Computed values

Calculations on Ba3NF3 (Pm-3m) with DFT (r2SCAN) yield a volume per atom of 24 Å³/atom.

Calculations on HgMgTe2 (R3m) with r2SCAN+rVV10 yield a calculated Kane parameter Ep for the transition across the lowest direct bandgap of 7.72 eV.

With r2SCAN+rVV10, we obtain for Sn2Ni2NbSc (I-42d) a bulk modulus of 135 GPa.

With DFT (r2SCAN), we obtain for Hf2Se (P6_3/mmc) a net spin moment of 0.0 μB/atom.

Calculations on In2Sc2Rb2O7 (P-31m) with DFT (r2SCAN) yield a volume per atom of 15 Å³/atom.

With r2SCAN+rVV10, we obtain for Ge5SbTe7 (Cm) a net spin moment of 0.0 μB/atom.

Calculations on VTaSr2O6 (I4/m) with r2SCAN+U yield a volumetric mass density of 6.71 g/cc and a formation energy ΔEcp relative to the most competing phases of -46 meV/atom.

Calculations on chalcopyrite MgSiP2 with DFT (r2SCAN) yield a net spin moment of 0.0 μB/atom.

With PBE0, we obtain for Mo2Ba3O7 (I4/mmm) a highest magnetic moment on any atom of 0.96 Bohr magnetons and a saturation magnetization of 0.00 T.

With r2SCANh, we obtain for GeSb4Se4 (P-3m1) a calculated electronic band gap of 0.3 eV.

Calculations on the (211) surface of ullmannite-type IrSbSe (P213) with r2SCAN+rVV10 (remark: may be polar) yield a surface energy per unit area of 1.7 J/m^2.

Calculations on V3O5 (P2/c) with r2SCAN+U yield a volumetric mass density of 4.69 g/cc and a formation energy ΔEcp relative to the most competing phases of -10 meV/atom. When it is measured, the density is 4.73 g/cm³.

With DFT (r2SCAN), we obtain for Sr2TeF2(103) surface (I4/mmm) a surface energy per unit area of 0.5 J/m^2.

With DFT (r2SCAN), we obtain for InYO3(0001) surface (R-3) a surface energy per unit area of 1.3 J/m^2.

Calculations on Li12Mg6Al (R-3) with r2SCAN+rVV10 yield a G of 13 GPa and an elastic modulus of 33 GPa.

Calculations on the (101) surface of PmHg2Te (Cmcm) with r2SCAN+rVV10 yield a surface energy per unit area of 0.7 J/m^2.

With harmonic phonons in HSE06 (as a correction to r2SCAN's), we obtain for Al2AsP (P-4m2) a vibrational zero-point energy (ZPE) with the HSE06 hybrid functional of 51.1 meV/atom and a maximum phonon frequency (HSE06) of 466 cm^-1.

Calculations on OsNiTa (P2_1/m) with DFT (r2SCAN) yield a volume per atom of 14 Å³/atom.

With DFT (r2SCAN), we obtain for Ti2Ge3Si(113) surface (Amm2) a surface energy per unit area of 1.3 J/m^2.

With DFT (r2SCAN), we obtain for CrP2O7 (P2_1) a formation energy of -2.3 eV/atom.

Calculations on WY3O7 (Cmcm) with r2SCAN+U, with HSE06's ε∞ yield a highest Γ-point phonon frequency including LO–TO splitting of 836 cm^-1 and a refractive index for light polarised along the slowest principal axis of 2.07.

Calculations on Pd4Li3 (R-3) with r2SCAN+rVV10 yield a formation energy of -0.3 eV/atom.

Calculations on HfTaFe4 (P-3m1) with r2SCAN+rVV10 yield a formation energy of -0.2 eV/atom.

Calculations on Al2Zn2S5 (C2) with DFT (r2SCAN) yield a net spin moment of 0.0 μB/atom.